Computed values

Q: What does TASK on r2SCAN geometries give for Mn-doped Si3Ge (P-4m2, 2.08% of Si sites substituted, 7.5×10²⁰ cm⁻³) (ordered alloy, charge-neutral dopants repeated periodically, Si_2Ge_2-coordinated site, cell at the pristine-host r2SCAN lattice, site symmetry mm2 (C2v), spin-orbit omitted) (remark: not checked against measurements; another form is close in energy, and other methods may prefer it; its carriers are neither clearly free nor bound; the valence band edge is ill-defined)?
A: The average energy of the spin-minority Mn d-derived level within the conduction band, referenced to the valence-band maximum is 2.15 eV, the minimum energy of the minority-spin Mn d band within the conduction band, measured from the valence-band edge is 1.56 eV, the upper band edge of the Mn d level (minority spin) in the CB above the VB edge is 3.22 eV, the occupancy f of the Mn-d level in the CB (minority spin) is 0.0 % and the percentage of the minority-spin Mn d level in the conduction band residing on the Mn atom is 39 %.

Task: estimate the TASK on r2SCAN geometries result for c-Si (Fd-3m) containing 1.5×10²¹ Mn atoms per cm³ on lattice sites (3.12 at.%) (neutral dopants on a regular lattice, r2SCAN cell of the dopant-free crystal, SOC off) (remark: not checked against measurements; its carriers are neither clearly free nor bound; the valence band edge is ill-defined).
Answer: average energy of the spin-minority Mn d-derived level within the conduction band, referenced to the valence-band maximum 2.18 eV, minimum energy of the minority-spin Mn d band within the conduction band, measured from the valence-band edge 1.05 eV, upper band edge of the Mn d level (minority spin) in the CB above the VB edge 3.90 eV, occupancy f of the Mn-d level in the CB (minority spin) 0.0 % and percentage of the minority-spin Mn d level in the conduction band residing on the Mn atom 52 %